CoAsS (P213, #198), at a temperature of 600 K
functional: r²SCAN
percentage ratio of third-order to harmonic forces under classical thermal sampling: 16
four-phonon scattering as a percentage of all scattering of heat-carrying phonons: 5
percentage of lattice thermal conductivity from wave-like tunnelling: 1

VSi2 (Fddd)
functional: r²SCAN
high-frequency edge of the phonon DOS: 483 cm⁻¹
centroid of the phonon DOS: 311 cm⁻¹
width of the largest phonon bandgap: 0 cm⁻¹

Sr2Zn3O5 (Immm), holes
functional: r2SCAN + SOC
remark: The undoped crystal's own electrons and holes change the coefficient by 10 μV/K or more up to 10¹⁸ per cm³ at 900 K, and the second set's often at heavier doping and lower temperature too. Those values hang on the gap, and on giving electrons and holes the same relaxation time. r2SCAN usually makes a gap too narrow. HSE06 gives these bands a gap of 2.01 eV
thermoelectric power (TEP) at 600 K with doping of 1e+18 per cubic centimetre: 696 μV K⁻¹
thermoelectric power (TEP) at 600 K with doping of 1e+19 per cubic centimetre: 498 μV K⁻¹
thermoelectric power (TEP) at 600 K with doping of 1e+20 per cubic centimetre: 300 μV K⁻¹
thermoelectric power (TEP) at 600 K with doping of 1e+21 per cubic centimetre: 108 μV K⁻¹

ordered AgIn0.5Al0.5Se2 (I-4, #82), electrons in the conduction band
functional: r2SCAN + SOC
(PF/τ)_max (300 K): 1.4 ×10¹⁰ W/(m K² s)
(PF/τ)_max (600 K): 3.8 ×10¹⁰ W/(m K² s)
(PF/τ)_max (900 K): 6.8 ×10¹⁰ W/(m K² s)

ordered YSb0.2P0.8 (R-3m, #166)
functional: r²SCAN
ω_p: 2.3 eV
rms Fermi velocity: 0.58 ×10⁶ m/s
density of states at the Fermi level for both spins: 0.14 per eV per atom
Eliashberg coupling constant λ: 0.16
λ_tr: 0.17
energy below which phonons contribute 50% of the transport coupling constant λ_tr: 18 meV

rhombohedral Al4C3
functional: r²SCAN
RMS displacement per Cartesian direction of C atoms at 0 K: 5.1 pm
RMS displacement per Cartesian direction of C atoms at 300 K: 6.3 pm
RMS displacement per Cartesian direction of Al atoms at 0 K: 4.6 pm
RMS displacement per Cartesian direction of Al atoms at 300 K: 6.4 pm

double perovskite EuSr2SbO6
functional: r²SCAN
remark: without LO-TO splitting
highest Γ-point phonon frequency: 715 cm⁻¹

Ti2Bi2O7 (C2/m, #12), positive charge carriers (holes)
functional: HSE06 + SOC
thermoelectric power (TEP) at 600 K with doping of 1e+18 per cubic centimetre: 688 μV K⁻¹
thermoelectric power (TEP) at 600 K with doping of 1e+19 per cubic centimetre: 490 μV K⁻¹
thermoelectric power (TEP) at 600 K with doping of 1e+20 per cubic centimetre: 294 μV K⁻¹
thermoelectric power (TEP) at 600 K with doping of 1e+21 per cubic centimetre: 117 μV K⁻¹

RuSi2 (Cmce, #64), positive charge carriers (holes)
functional: r2SCAN + SOC
remark: The undoped crystal's own electrons and holes change the coefficient by 10 μV/K or more up to 10¹⁸ per cm³ at 900 K, and the second set's often at heavier doping and lower temperature too. Those values hang on the gap, and on giving electrons and holes the same relaxation time. HSE06 gives these bands a gap of 1.13 eV
thermoelectric power (TEP) at 900 K with doping of 1e+18 per cubic centimetre: 406 μV K⁻¹
thermoelectric power (TEP) at 900 K with doping of 1e+19 per cubic centimetre: 291 μV K⁻¹
thermoelectric power (TEP) at 900 K with doping of 1e+20 per cubic centimetre: 173 μV K⁻¹
thermoelectric power (TEP) at 900 K with doping of 1e+21 per cubic centimetre: 105 μV K⁻¹

scheelite-type VErO4, at a temperature of 300 K
functional: r²SCAN
phonon thermal conductivity in the a direction inside one 100 nm grain: 4.7 W/mK
κ_L along b in a single 100 nm grain: 4.7 W/mK
c-axis κ_ph within one 100 nm crystallite: 4.0 W/mK

HgAg2SiS4 (Pmn21, #31)
functional: r2SCAN + SOC
remark: The undoped crystal's own electrons and holes change the coefficient by 10 μV/K or more up to 10¹⁸ per cm³ at 900 K, and the second set's often at heavier doping and lower temperature too. Those values hang on the gap, and on giving electrons and holes the same relaxation time. r2SCAN usually makes a gap too narrow. HSE06 gives these bands a gap of 1.65 eV
a-axis Seebeck coefficient α_a (undoped, T = 600 K): -392 μV K⁻¹
a-axis Seebeck coefficient α_a (undoped, T = 900 K): -295 μV K⁻¹
intrinsic Seebeck coefficient along the b axis at 600 K: -590 μV K⁻¹
intrinsic Seebeck coefficient along the b axis at 900 K: -425 μV K⁻¹
thermoelectric power of the undoped crystal parallel to the c axis at 600 K: -684 μV K⁻¹
thermoelectric power of the undoped crystal parallel to the c axis at 900 K: -463 μV K⁻¹

SnAg2BaSe3S (P1, #1), electrons in the conduction band
functional: HSE06 + SOC
thermoelectric power (TEP) at 600 K with doping of 1e+18 per cubic centimetre: -424 μV K⁻¹
thermoelectric power (TEP) at 600 K with doping of 1e+19 per cubic centimetre: -233 μV K⁻¹
thermoelectric power (TEP) at 600 K with doping of 1e+20 per cubic centimetre: -91 μV K⁻¹